DFT results

RPBE//rev-vdW-DF2 gives Sc(Me-amd) adsorbed on Sc/Si-terminated ScSi(010) (axes c < a < b) (Me-amd: N,N'-dimethylacetamidinate) (remark: the same calculation in rev-vdW-DF2 missed its lab check; the program warned about an electronic state) a formation energy (reference phases: Sc(s), CH4(g), NH3(g), H2(g)) of 4.39 eV.
LAK predicts that single missing O atom in a stack of amorphous SiO2 between two TiN(001) electrodes with 1.7 further O atoms per nm² (interface #1, 10.1 Å from the electrode's outermost atomic layer, in amorphous SiO2, CN = 2 (Si), 8.6×10¹³/cm²) (remark: one site in one model) has a charge state at the electrode Fermi level of 0.00 e and a number of electrons transferred from the defect to the electrode (Bader) of 0.01.
r2SCAN+rVV10 gives the reaction Hf(acac)3* + Cl* → Hf vacancy + HfCl(acac)3(g) at a top Hf atom (originally bonded to 4 O and 3 Cl) on m-HfO2(-111) chlorinated to 9.2 Cl per nm² (in-plane supercell area: 1.31 nm2) (remark: not checked against measurements; a state may be metastable; crowded by its periodic images; includes the strain of a crowded layer; may include a rearrangement of the surface) an E_des of the etch product of 1.95 eV.
r2SCAN meta-GGA predicts that an O vacancy with added 2 F near the interface of amorphous HfO2 on amorphous In3GaZn2O8 (0.5 Å into the amorphous In3GaZn2O8 from interface 2) (remark: one site in one model; shallow levels aren't counted) has a stable charge q between the valence and conduction band edges of a-In3GaZn2O8 of 0.00 e.
HSE06 hybrid DFT gives interstitial Cu in α-quartz SiO2 (space group P3221) (in its lowest form at each charge) (remark: energies and stresses disagree on it; not checked against measurements) a relaxation volume of the defect with charge +2, electron chemical potential at the VBM of -0.7 Å³ and a trace of the relaxation volume tensor for q = +2, E_F at the CBM of 32.9 Å³.
CCSD(T)//ωB97X-D3(BJ) gives gaseous Zn(SiH3) (name: (silyl)zinc) (remark: not checked against measurements) a vertical ionization potential of 7.07 eV, an adiabatic IE of 6.83 eV, an electron affinity (vertical) of 1.04 eV, an adiabatic electron affinity (AEA) of 1.32 eV and an anion vertical electron detachment energy (VEDE) of 1.61 eV.
r2SCAN with spin–orbit coupling predicts that YHg3 (space group P63/mmc) (r2SCAN structure) has an a-axis ρ₀λ figure of merit in the constant-mean-free-path approximation of 13.8 ×10⁻¹⁶ Ω m², a ρ₀λ product along c (constant mean free path approximation) of 15.3 ×10⁻¹⁶ Ω m² and a resistivity-mean free path product ρλ in the constant-λ approximation (from the orientationally averaged conductivity) of 14.3 ×10⁻¹⁶ Ω m².
r2SCAN+rVV10 predicts that the etch step I(g) → I (on its neighbour Si), with the surface's Si-Si parted (the first reaction of I• near the Si-Si chain bond of (*Si)(*SiH)2SiI) on H-terminated Si(110) with one H per top-layer Si atom (in-plane supercell area: 1.25 nm2) (remark: not checked against measurements; without the halogen atom's spin-orbit coupling) has an initial-state adsorption energy E_ads (negative values indicate binding) of -0.49 eV and a ΔE_rxn (separated reactants → product) of -0.41 eV.
RPBE//rev-vdW-DF2 predicts that the reaction Ni(Me-amd)2* + H* → Ni(Me-amd)* + HMe-amd* on Ni/Si-terminated NiSi(111) (HMe-amd: N,N'-dimethylacetamidine, Me-amd: N,N'-dimethylacetamidinate) has an E_a relative to separately adsorbed reactants of 1.53 eV.
HSE06 on r2SCAN geometries predicts that an O atom (bonded to 2 In, 1 Ga and 1 Zn at 1.84 to 2.40 Å) in low-density amorphous InGaZnO4 (5.24 g/cm³) (defect-free, melt-quenched sample 2) (remark: such values missed their lab check; a learned potential made the glass) has a ¹⁷O quadrupole coupling constant (C_Q) of -3.33 MHz.
RPBE//rev-vdW-DF2 gives the reaction [NiCl2]2(g) + 8/7 SiH3CH3(g) → Ni2Si(s) + 1/7 SiCl4(g) + 8/7 CH3(g) + 24/7 HCl(g) (remark: this method missed its lab check, putting depositions too far uphill) a ΔE_elec of reaction of -0.86 eV, a ΔG_rxn (200 °C, each gas at 1 bar) of -2.26 eV, a ΔG_rxn (300 °C, each gas at 1 bar) of -2.52 eV and a ΔG_rxn (400 °C, each gas at 1 bar) of -2.78 eV.
r2SCAN meta-GGA predicts that P42/mnm SnO2 with [W_Sn] = 1.1×10²¹ cm⁻³ (4.17% of Sn sites) (periodically doped with neutral impurities, r2SCAN cell parameters from before doping, excluding SOC) (remark: not checked against measurements; one dopant per cell can't show mixed charge states; dopant states pin the Fermi level, so the carrier count is an estimate) has a number of free electrons per dopant atom of 0.75.